First-principles data

When a pair of neutral Cl and I atoms in vacuum (pair energy minus the sum of the isolated-atom energies, lowest state found) is calculated with scalar-relativistic LDA (remark: not checked against measurements), the interatomic potential energy U(r) at r = 1.2 Å is 72.64 eV, the interatomic potential energy U(r) at r = 1.3 Å is 47.32 eV, the interatomic potential energy U(r) at r = 1.4 Å is 29.82 eV, the interatomic potential energy U(r) at r = 1.5 Å is 17.96 eV, the interatomic potential energy U(r) at r = 1.6 Å is 10.02 eV and the interatomic potential energy U(r) at r = 1.8 Å is 1.382 eV.
When an isolated pair of neutral K and Nb atoms (lowest electronic state found, relative to the separate atoms) is calculated with scalar-relativistic ωB97M-V (remark: not checked against measurements), the interatomic potential energy U(r) at r = 2 Å is 2.245 eV, the interatomic potential energy U(r) at r = 2.2 Å is 0.966 eV, the interatomic potential energy U(r) at r = 2.4 Å is 0.250 eV and the interatomic potential energy U(r) at r = 2.6 Å is -0.349 eV.
We ran scalar-relativistic CCSD(T) on a pair of neutral Fe and I atoms in vacuum (pair energy minus the sum of the isolated-atom energies, lowest state found) (remark: not checked against measurements) and found that its interatomic potential energy U(r) at r = 0.5 Å is 2104.0 eV, its interatomic potential energy U(r) at r = 0.6 Å is 1131.0 eV, its interatomic potential energy U(r) at r = 0.7 Å is 661.0 eV, its interatomic potential energy U(r) at r = 0.8 Å is 410.8 eV, its interatomic potential energy U(r) at r = 0.9 Å is 262.7 eV and its interatomic potential energy U(r) at r = 1 Å is 167.0 eV.
We ran scalar-relativistic MP2 on a pair of neutral Mn and Hf atoms in vacuum (pair energy minus the sum of the isolated-atom energies, lowest state found) (remark: not checked against measurements; lacks spin-orbit coupling, which matters here; far from CCSD(T), as second order isn't enough) and found that its interatomic potential energy U(r) at r = 1.2 Å is 35.24 eV.
We ran scalar-relativistic Hartree-Fock on an isolated pair of neutral Cl and Sb atoms (lowest electronic state found, relative to the separate atoms) (remark: not checked against measurements) and found that its interatomic potential energy U(r) at r = 1.2 Å is 69.93 eV, its interatomic potential energy U(r) at r = 1.3 Å is 47.19 eV, its interatomic potential energy U(r) at r = 1.4 Å is 31.07 eV, its interatomic potential energy U(r) at r = 1.5 Å is 19.80 eV, its interatomic potential energy U(r) at r = 1.6 Å is 12.07 eV and its interatomic potential energy U(r) at r = 1.8 Å is 3.379 eV.
When a pair of neutral As and Nb atoms in vacuum (pair energy minus the sum of the isolated-atom energies, lowest state found) is calculated with scalar-relativistic CCSD(T) (remark: not checked against measurements), the interatomic potential energy U(r) at r = 1.5 Å is 16.86 eV, the interatomic potential energy U(r) at r = 1.6 Å is 9.440 eV, the interatomic potential energy U(r) at r = 1.8 Å is 0.974 eV, the interatomic potential energy U(r) at r = 2 Å is -2.386 eV and the interatomic potential energy U(r) at r = 2.2 Å is -3.296 eV.
When a pair of neutral Mg and As atoms in vacuum (pair energy minus the sum of the isolated-atom energies, lowest state found) is calculated with scalar-relativistic PBE0 (remark: not checked against measurements), the interatomic potential energy U(r) at r = 1.1 Å is 44.10 eV, the interatomic potential energy U(r) at r = 1.2 Å is 30.55 eV, the interatomic potential energy U(r) at r = 1.3 Å is 21.55 eV, the interatomic potential energy U(r) at r = 1.4 Å is 15.30 eV, the interatomic potential energy U(r) at r = 1.5 Å is 10.85 eV and the interatomic potential energy U(r) at r = 1.6 Å is 7.318 eV.
When an isolated pair of neutral Ba and Bi atoms (lowest electronic state found, relative to the separate atoms) is calculated with scalar-relativistic ωB97M-V (remark: not checked against measurements; lacks spin-orbit coupling, which matters here), the interatomic potential energy U(r) at r = 2 Å is 10.28 eV, the interatomic potential energy U(r) at r = 2.2 Å is 4.253 eV, the interatomic potential energy U(r) at r = 2.4 Å is 1.168 eV, the interatomic potential energy U(r) at r = 2.6 Å is -0.274 eV and the interatomic potential energy U(r) at r = 2.8 Å is -0.792 eV.
We ran scalar-relativistic LDA on an isolated pair of neutral Ga and Y atoms (lowest electronic state found, relative to the separate atoms) (remark: not checked against measurements) and found that its interatomic potential energy U(r) at r = 0.3 Å is 7781.3 eV, its interatomic potential energy U(r) at r = 0.35 Å is 5229.9 eV, its interatomic potential energy U(r) at r = 0.4 Å is 3642.6 eV, its interatomic potential energy U(r) at r = 0.45 Å is 2591.8 eV, its interatomic potential energy U(r) at r = 0.5 Å is 1902.2 eV and its interatomic potential energy U(r) at r = 0.6 Å is 1057.9 eV.
We ran scalar-relativistic MP2 on a pair of neutral Kr and Xe atoms in vacuum (pair energy minus the sum of the isolated-atom energies, lowest state found) (remark: the same calculation in r2SCAN missed its lab check on noble gases' repulsion below 80 eV) and found that its interatomic potential energy U(r) at r = 1.8 Å is 21.11 eV, its interatomic potential energy U(r) at r = 2 Å is 12.16 eV, its interatomic potential energy U(r) at r = 2.2 Å is 6.880 eV, its interatomic potential energy U(r) at r = 2.4 Å is 3.812 eV, its interatomic potential energy U(r) at r = 2.6 Å is 2.059 eV and its interatomic potential energy U(r) at r = 2.8 Å is 1.078 eV.
When a pair of neutral Ge and Y atoms in vacuum (pair energy minus the sum of the isolated-atom energies, lowest state found) is calculated with scalar-relativistic ωB97M-V (remark: not checked against measurements), the interatomic potential energy U(r) at r = 2.2 Å is -0.752 eV.
When an isolated pair of neutral Sc and Zn atoms (lowest electronic state found, relative to the separate atoms) is calculated with scalar-relativistic r2SCAN (remark: not checked against measurements), the interatomic potential energy U(r) at r = 1.8 Å is 3.590 eV, the interatomic potential energy U(r) at r = 2 Å is 1.452 eV, the interatomic potential energy U(r) at r = 2.2 Å is 0.391 eV, the interatomic potential energy U(r) at r = 2.4 Å is -0.078 eV and the interatomic potential energy U(r) at r = 2.6 Å is -0.227 eV.
When an isolated pair of neutral As and Xe atoms (lowest electronic state found, relative to the separate atoms) is calculated with scalar-relativistic CCSD(T) (remark: not checked against measurements), the interatomic potential energy U(r) at r = 2.4 Å is 2.099 eV, the interatomic potential energy U(r) at r = 2.6 Å is 1.663 eV, the interatomic potential energy U(r) at r = 2.8 Å is 0.954 eV, the interatomic potential energy U(r) at r = 3 Å is 0.526 eV, the interatomic potential energy U(r) at r = 3.25 Å is 0.235 eV and the interatomic potential energy U(r) at r = 3.5 Å is 0.094 eV.
We ran scalar-relativistic MP2 on a pair of neutral Na and Sc atoms in vacuum (pair energy minus the sum of the isolated-atom energies, lowest state found) (remark: not checked against measurements) and found that its interatomic potential energy U(r) at r = 2.6 Å is 0.722 eV and its interatomic potential energy U(r) at r = 2.8 Å is 0.378 eV.
When an isolated pair of neutral Zn and La atoms (lowest electronic state found, relative to the separate atoms) is calculated with scalar-relativistic PBE0 (remark: not checked against measurements), the interatomic potential energy U(r) at r = 2.2 Å is 1.358 eV, the interatomic potential energy U(r) at r = 2.4 Å is 0.269 eV and the interatomic potential energy U(r) at r = 2.6 Å is -0.238 eV.
When a pair of neutral Ne and Na atoms in vacuum (pair energy minus the sum of the isolated-atom energies, lowest state found) is calculated with scalar-relativistic CCSD(T) (remark: not checked against measurements), the interatomic potential energy U(r) at r = 1.4 Å is 5.019 eV, the interatomic potential energy U(r) at r = 1.5 Å is 3.141 eV, the interatomic potential energy U(r) at r = 1.6 Å is 1.993 eV, the interatomic potential energy U(r) at r = 1.8 Å is 0.858 eV, the interatomic potential energy U(r) at r = 2 Å is 0.423 eV and the interatomic potential energy U(r) at r = 2.2 Å is 0.246 eV.
We ran scalar-relativistic MP2 on a pair of neutral C and Re atoms in vacuum (pair energy minus the sum of the isolated-atom energies, lowest state found) (remark: not checked against measurements) and found that its interatomic potential energy U(r) at r = 0.2 Å is 7126.7 eV, its interatomic potential energy U(r) at r = 0.25 Å is 4349.1 eV, its interatomic potential energy U(r) at r = 0.3 Å is 2837.4 eV, its interatomic potential energy U(r) at r = 0.35 Å is 1913.3 eV, its interatomic potential energy U(r) at r = 0.4 Å is 1321.7 eV and its interatomic potential energy U(r) at r = 0.45 Å is 937.4 eV.
When a pair of neutral C and Rh atoms in vacuum (pair energy minus the sum of the isolated-atom energies, lowest state found) is calculated with scalar-relativistic CCSD(T) (remark: not checked against measurements), the interatomic potential energy U(r) at r = 0.45 Å is 750.7 eV, the interatomic potential energy U(r) at r = 0.5 Å is 557.5 eV, the interatomic potential energy U(r) at r = 0.6 Å is 317.2 eV, the interatomic potential energy U(r) at r = 0.7 Å is 176.1 eV, the interatomic potential energy U(r) at r = 0.8 Å is 94.93 eV and the interatomic potential energy U(r) at r = 0.9 Å is 49.89 eV.
When a pair of neutral Si and Hf atoms in vacuum (pair energy minus the sum of the isolated-atom energies, lowest state found) is calculated with scalar-relativistic r2SCAN (remark: not checked against measurements; lacks spin-orbit coupling, which matters here), the interatomic potential energy U(r) at r = 0.9 Å is 182.9 eV, the interatomic potential energy U(r) at r = 1 Å is 117.0 eV, the interatomic potential energy U(r) at r = 1.1 Å is 74.57 eV, the interatomic potential energy U(r) at r = 1.2 Å is 47.36 eV, the interatomic potential energy U(r) at r = 1.3 Å is 30.19 eV and the interatomic potential energy U(r) at r = 1.4 Å is 19.15 eV.
When a pair of neutral Ni and Ta atoms in vacuum (pair energy minus the sum of the isolated-atom energies, lowest state found) is calculated with scalar-relativistic Hartree-Fock (remark: not checked against measurements), the interatomic potential energy U(r) at r = 0.35 Å is 7309.8 eV, the interatomic potential energy U(r) at r = 0.4 Å is 4915.9 eV, the interatomic potential energy U(r) at r = 0.45 Å is 3418.8 eV, the interatomic potential energy U(r) at r = 0.5 Å is 2445.0 eV, the interatomic potential energy U(r) at r = 0.6 Å is 1309.1 eV and the interatomic potential energy U(r) at r = 0.7 Å is 708.6 eV.
We ran scalar-relativistic LDA on a pair of neutral Fe and Pb atoms in vacuum (pair energy minus the sum of the isolated-atom energies, lowest state found) (remark: not checked against measurements) and found that its interatomic potential energy U(r) at r = 0.35 Å is 7623.2 eV, its interatomic potential energy U(r) at r = 0.4 Å is 5201.4 eV, its interatomic potential energy U(r) at r = 0.45 Å is 3676.1 eV, its interatomic potential energy U(r) at r = 0.5 Å is 2659.9 eV, its interatomic potential energy U(r) at r = 0.6 Å is 1427.1 eV and its interatomic potential energy U(r) at r = 0.7 Å is 795.7 eV.
When a pair of neutral Si and Bi atoms in vacuum (pair energy minus the sum of the isolated-atom energies, lowest state found) is calculated with scalar-relativistic Hartree-Fock (remark: not checked against measurements; lacks spin-orbit coupling, which matters here), the interatomic potential energy U(r) at r = 1.6 Å is 13.49 eV, the interatomic potential energy U(r) at r = 1.8 Å is 5.340 eV, the interatomic potential energy U(r) at r = 2 Å is 1.691 eV and the interatomic potential energy U(r) at r = 2.2 Å is 0.235 eV.
We ran scalar-relativistic r2SCAN on a pair of neutral Ag and Cd atoms in vacuum (pair energy minus the sum of the isolated-atom energies, lowest state found) (remark: not checked against measurements) and found that its interatomic potential energy U(r) at r = 1.4 Å is 47.15 eV, its interatomic potential energy U(r) at r = 1.5 Å is 30.29 eV, its interatomic potential energy U(r) at r = 1.6 Å is 19.30 eV, its interatomic potential energy U(r) at r = 1.8 Å is 7.443 eV, its interatomic potential energy U(r) at r = 2 Å is 2.436 eV and its interatomic potential energy U(r) at r = 2.2 Å is 0.386 eV.
When an isolated pair of neutral Nb atoms (lowest electronic state found, relative to the separate atoms) is calculated with scalar-relativistic r2SCAN (remark: not checked against measurements), the interatomic potential energy U(r) at r = 0.3 Å is 10168.8 eV, the interatomic potential energy U(r) at r = 0.35 Å is 6868.3 eV, the interatomic potential energy U(r) at r = 0.4 Å is 4893.1 eV, the interatomic potential energy U(r) at r = 0.45 Å is 3447.9 eV, the interatomic potential energy U(r) at r = 0.5 Å is 2467.9 eV and the interatomic potential energy U(r) at r = 0.6 Å is 1372.8 eV.